When the reaction CCl4(g) → CCl3* + Cl* (dissociative adsorption; CCl3 goes to the As atom and Cl to the Ga atom) at a threefold atom at the trench's edge and the dimer atom that it bears (bare Ga and bare As) on clean GaAs(001)-β2(2×4) (in-plane supercell area 2.55 nm²) is calculated with rev-vdW-DF2//r2SCAN+rVV10 (remark: r2SCAN+rVV10 missed its lab check on barriers; a carrier lies partly on the slab's underside; a spin crossing wasn't calculated; a structure isn't fully relaxed; its electronic state is in doubt; the path was followed in a higher electronic state), the activation barrier (largest rise from a minimum to a saddle) is 0.37 eV, the transition-state energy (relative to the separated reactants) is -0.09 eV, the reverse barrier (largest rise from a minimum to a saddle) is 1.89 eV and the overall barrier (largest rise from any state to a later one) is 0.37 eV.
We ran HSE06 on r2SCAN geometries on an O atom (bonded to 1 In and 3 Zn; 3.17 Å from the defect) at interstitial H (charge +1; as a hydroxyl; nearest metals Zn at 2.3 Å, Zn at 2.5 Å, Zn at 2.5 Å, In at 2.6 Å and Zn at 2.7 Å) in amorphous In-Zn-O with In:Zn = 1:2 (remark: such values missed their lab check; a learned potential made the glass) and found that its quadrupole coupling C_Q of ¹⁷O is -2.52 MHz.
When an In atom (neighbours O at 2.04, 2.06, 2.08 and 2.08 Å; nearest metal Zn at 3.10 Å; 4.53 Å from the defect) at an O vacancy holding one H (charge 0; as H on metal; the missing O was bonded to 1 Ga and 2 Zn; nearest metals Ga at 1.9 Å, Zn at 2.0 Å, Zn at 2.3 Å, In at 2.8 Å and Zn at 3.5 Å) in amorphous 1:1:4 indium-gallium-zinc oxide is calculated with HSE06 on r2SCAN geometries (remark: a learned potential made the glass; it may ionize in a larger cell; this form is never the stable one in HSE06), the net s spin on the atom (in its PAW sphere) is 0.002 electrons, the net p spin on the atom (in its PAW sphere) is -0.001 electrons and the net d spin on the atom (in its PAW sphere) is 0.000 electrons.
When the protonolysis reaction Rh(CH$_3$O)F$_5$(g) + CH$_3$OH(g) → Rh(CH$_3$O)$_2$F$_4$(g) + HF(g) is calculated with ωB97M-V//ωB97X-D3(BJ), the Eckart tunneling factor at the highest transition state (100 °C, quartet path) is 1, the Eckart tunneling factor at the highest transition state (200 °C, quartet path) is 1, the Eckart tunneling factor at the highest transition state (300 °C, quartet path) is 1 and the Eckart tunneling factor at the highest transition state (400 °C, quartet path) is 1.
When an oxygen vacancy near the a-SiO$_2$/β-Ga$_2$O$_3$($\bar{2}$01) interface (3.7 Å into the β-Ga2O3 from interface 1, at a site bonded to 3 Ga, Fermi level at the VBM of β-Ga2O3, against O2 molecules) is calculated with DFT-HSE06 (remark: one site in one model; not checked against measurements), the formation energy (charge 0) is 4.20 eV.
We ran DFT-r2SCAN on bismuth interstitial in amorphous Ti$_{47}$N$_{33}$O$_{20}$ (initial guess: largest voids, structure relaxed, mean across sites) (remark: a learned potential made the glass) and found that its Bader charge of Bi (at rest) is -0.90 e, its Bader volume of Bi (at rest) is 32.1 Å³, its magnetic moment of Bi (at rest) is 0 μB and its distance from Bi to its nearest atom (at rest) is 2.74 Å.
When solute Ni atoms in C1 Zr1 (space group Fm$\bar{3}$m) (rich limits from the elemental reference phases or the onset of spontaneous vacancy formation, neglecting secondary compound phases) is calculated with DFT-r2SCAN (remark: this method missed its lab check), the equilibrium activation energy of diffusion by C vacancies, from its most stable site (Zr-rich) is 2.54 eV and the equilibrium activation energy of diffusion by C vacancies, from its most stable site (C-rich) is 3.68 eV.
We ran HSE06 on r2SCAN geometries on an O atom (bonded to 1 In, 1 Ga and 2 Zn; 2.56 Å from the defect) at an O vacancy holding one H (charge -1; as H on metal; the missing O was bonded to 2 In and 2 Zn; nearest metals In at 1.6 Å, In at 2.0 Å, Zn at 2.1 Å, Zn at 3.2 Å and Zn at 3.5 Å) in amorphous 5:1:3 indium-gallium-zinc oxide (remark: such values missed their lab check; a learned potential made the glass; metals trap two of the electrons, and in HSE06 such forms are almost never as stable as charge +1) and found that its quadrupole coupling C_Q of ¹⁷O is 2.33 MHz.
We ran DFT-r2SCAN on an O atom (bonded to 2 Ga and 1 Zn; 3.84 Å from the defect) at an O vacancy (charge 0; the missing O was bonded to 2 Ga and 1 Zn; nearest metals Ga at 1.2 Å, Ga at 1.6 Å, Zn at 2.1 Å, Zn at 2.8 Å and Ga at 3.2 Å) in amorphous Ga-Zn oxide (Ga:Zn = 1:1) (remark: such values missed their lab check; a learned potential made the glass) and found that its quadrupole coupling C_Q of ¹⁷O is 5.71 MHz and its field-gradient asymmetry η is 0.67.
When the etch step CH3Cl(g) → CH3 (on 3 Co) + Cl (on 3 Co) (CH3Cl breaking its C-Cl bond) on (0001)-oriented cobalt with a clean surface (0.84 nm² slab cell) is calculated with rev-vdW-DF2//r2SCAN+rVV10 (remark: not checked against measurements; a higher saddle may lie on the way; the saddle covers only a later part of the step; the saddle covers only part of the step; the saddle may be that of another motion), the reverse barrier is 0.27 eV.
We ran DFT-HSE06 on Ge on Zr's site next to Sr on Zr's site in monoclinic ZrO2 (space group P21/c) (in its lowest form at each charge) (remark: the pair may not be bound; its two charges lie on unlike sites or axes; not checked against measurements) and found that its transition level above the valence band top at a hydrostatic volume change of -1.5% (-2/-4) is 4.486 eV, its transition level above the valence band top at a hydrostatic volume change of +1.5% (-2/-4) is 4.217 eV, its transition level above the valence band top at -2% biaxial strain in the (001) plane (-2/-4) is 4.749 eV, its transition level above the valence band top at +2% biaxial strain in the (001) plane (-2/-4) is 3.971 eV, its transition level above the valence band top at -1% strain under uniaxial stress along [100] (-2/-4) is 4.415 eV and its transition level above the valence band top at +1% strain under uniaxial stress along [100] (-2/-4) is 4.274 eV.
When H interstitial in amorphous In-Ti-O (In:Ti = 5:1) (H sitting 1.86 Å from the Ti it is bonded to, first O neighbour of H at 2.38 Å, defect in the -1 charge state) is calculated with DFT-r2SCAN (remark: a learned potential made the glass; this method's wavenumbers just missed their lab check), the highest harmonic wavenumber of H is 1228 cm-1 and the Bader charge of H is -0.52 e.
We ran DFT-HSE06 on a defect pair of substitutional sulfur and interstitial hydrogen in Si (charge 0, spin 1/2, about C3v symmetry, nucleus: Si with 4 Si at 2.35 to 2.36 Å, 5.88 Å from the atom with the most spin, mean of 3 alike) (remark: the cell is far too small for this state) and found that its net spin on the atom (in its Voronoi cell) is 0.004 electrons, its net s spin on the atom (in its PAW sphere) is 0.002 electrons and its net p spin on the atom (in its PAW sphere) is 0.001 electrons.
When the reaction OH* + AcOH → OAc* + H2O (surface group's replacement) on amorphous InGaZnO$_4$ with a surface OH density of 6.9 nm⁻² (A$_{cell}$ = 1.16 nm²) is calculated with r2SCAN+rVV10 (remark: one patch of a glass that a learned potential made), the H-O distance at the transition state (a bond that the reaction forms) is 1.14 Å, the Ga-O distance at the transition state (a bond that the reaction forms) is 2.88 Å, the O-H distance at the transition state (a bond that the reaction breaks) is 1.28 Å and the Ga-O distance at the transition state (a bond that the reaction breaks) is 1.86 Å.
We ran r2SCAN+rVV10 on the reaction OH* + EtOH → OEt* + H2O (surface group's replacement) on SiO$_2$(101) (α-cristobalite, 4.9 single silanols/nm²) (A$_{cell}$ = 1.63 nm²) (remark: not checked against measurements) and found that its activation barrier (from the adsorbed state) is 1.46 eV, its transition-state energy (relative to the separated reactants) is 0.58 eV and its reverse barrier (from the adsorbed products) is 1.41 eV.
We ran HSE06 on r2SCAN geometries on an O atom (bonded to 3 In and 1 Ga; to 2 In, 1 Ga and 1 Zn without the defect; 3.39 Å from the defect) at an O vacancy holding one H (charge -1; as H on metal; the missing O was bonded to 1 In, 1 Ga and 1 Zn; nearest metals Zn at 1.5 Å, Ga at 1.8 Å, In at 2.0 Å, Ga at 2.7 Å and Zn at 3.5 Å) in amorphous 2:1:1 indium-gallium-zinc oxide (remark: such values missed their lab check; a learned potential made the glass; the structure isn't a minimum in HSE06; it may ionize in a larger cell; metals trap two of the electrons, and in HSE06 such forms are almost never as stable as charge +1) and found that its quadrupole coupling C_Q of ¹⁷O is 4.82 MHz.
We ran rev-vdW-DF2 on SiI* scission (→ I* + Si*) on HfSi(210), Si-terminated, with lattice parameters b < c < a (remark: not checked against measurements) and found that its reaction energy (each species adsorbed separately) is -0.34 eV.
We ran RPBE on r2SCAN geometries on a gold-for-niobium substitution in Nb1 Si2 (space group P6$_2$22) (rich limits from the elemental reference phases or the onset of spontaneous vacancy formation, neglecting secondary compound phases) (remark: not checked against measurements) and found that its solution energy (Nb-rich, Au from bulk Au) is 3.43 eV and its solution energy (Si-rich, Au from bulk Au) is 1.85 eV.
When Ir on Si's site in zinc-blende GeSi (space group F-43m) (ordered model, charge +1, no free-carrier scattering, 1e20 defects/cm³) is calculated with PBEsol (partly with r2SCAN force constants) + T-matrix and Boltzmann transport (remark: the same calculation in r2SCAN missed its lab check on dopants that give free carriers; from a small supercell, whose images affect the defect strongly; the real, disordered material conducts heat much less well), the mean phonon-defect scattering rate (0.5 THz) is 0.084 ns⁻¹, the mean phonon-defect scattering rate (1 THz) is 2.1 ns⁻¹, the mean phonon-defect scattering rate (1.5 THz) is 44 ns⁻¹, the mean phonon-defect scattering rate (2 THz) is 150 ns⁻¹, the mean phonon-defect scattering rate (3 THz) is 56 ns⁻¹ and the mean phonon-defect scattering rate (4 THz) is 66 ns⁻¹.
We ran PBEsol on r2SCAN geometries on Os$_{i}$ migration in Ir1 O2 (space group P4$_2$/mnm) (remark: not checked against measurements; a structure wasn't relaxed in its final electronic state) and found that its migration barrier (along [001]) is 0.48 eV, its migration barrier (in all three dimensions) is 1.64 eV, its solution energy at the highest saddle (against bulk Os) is 6.31 eV, its energy of the true interstitial above the lowest form, where it takes a host atom's site is 0.46 eV and its migration barrier as a true interstitial, never resting on a host atom's site is 0.03 eV.
When a defect pair of a tungsten-for-hafnium substitution and an yttrium-for-hafnium substitution in Hf1 O4 Zr1 (space group Pc) (polar orthorhombic phase, Hf and Zr in alternate (001) planes, charge +1, atom: W with 7 O at 1.82 to 2.20 Å, part of the defect) is calculated with r2SCAN ΔSCF (remark: such values missed their lab check, which had only other elements), the core-level W 4f binding-energy shift (relative to W on Hf's site at charge +2) is -0.15 eV, the initial-state part of the W 4f shift (relative to W on Hf's site at charge +2) is -0.18 eV and the final-state (screening) part of the W 4f shift (relative to W on Hf's site at charge +2) is 0.03 eV.
When a tellurium-for-oxygen substitution in bixbyite In$_2$O$_3$ (space group Ia$\bar{3}$) (total magnetization (μB): 1 for q = +3, 0 for q = +2, metastable minimum for q = +2) is calculated with DD-r2SCAN (remark: it has rearranged away from the named sites; one charge is never the lowest (negative U)), the transition level above valence band (+3/+2) is 2.15 eV and the transition level below conduction band (+3/+2) is 1.37 eV.
We ran DFT-r2SCAN on Pd migration by the vacancy mechanism in TaN (space group P-6m2) (on N's site, paired with a vacancy of N) and found that its Bader charge of Pd (at the transition state) is -0.90 e, its magnetic moment of Pd (at the transition state) is 0.04 μB, its relaxation volume (at the transition state) is 17.6 Å³, its shortest Pd-N distance (at the transition state) is 2.06 Å and its shortest Pd-Ta distance (at the transition state) is 2.35 Å.
When the recoil ejection of F from the surface of clean Al(110) surface after addition of 4.4 F/nm² (T = 0 K, cell area A = 0.90 nm², outward recoil ⊥ surface, outermost F bound to 1 surface Al) is calculated with PBEsol on r2SCAN geometries (remark: the same calculation in r2SCAN missed its lab check on differences between elements' cohesive energies), the frozen-atom removal energy (to take neutral F far away with every atom frozen) is 7.28 eV.